Simulation summary

formula  symmetry  case  theory  remark  ΔE_f [eV]
Mg₁₄ZnGa  P6̄m2  neutral Zn interstitial (Znᵢ), supercell size: 48 atoms, reference: pure elements  DFT-PBEsol  doubtful  0.8